DFT results

SiCl$_{4}$ (tetrachlorosilane) [I$\bar{4}$3m], at 1 GPa / HSE06+D3 / volume 30.5 Å³/atom
Ba$_{2}$Ga$_{3}$Al$_{4}$Ge [P$\bar{4}$m2] / DFT-HSE06 / volume 22.8 Å³/atom
SrCu2O2 [I41/amd] / DFT-HSE06 / theoretical band gap 3.21 eV; vs experimental value: band gap 3.3 eV (298 K)
Nb6C3N [R3] / DFT-r2SCAN / density of states within about 0.2 eV of the Fermi level 0.508 states/eV per atom
Sr2HfNiO6 [P4/mmm], -2.25% biaxial strain in the (110) plane / MS0 / net moment 0.01 μB/atom
C13P2 [R-3m] / RPA@r2SCAN / energy of formation 0.78 eV/atom
Sc$_{2}$Cr$_{2}$CSi$_{2}$ [C2/m], at 16 GPa / LAK / density of states within about 0.2 eV of the Fermi level 0.291 states/eV per atom
Pd$_{5}$PbP [P4/mmm] / MS2 / density of states within about 0.2 eV of the Fermi level 0.391 states/eV per atom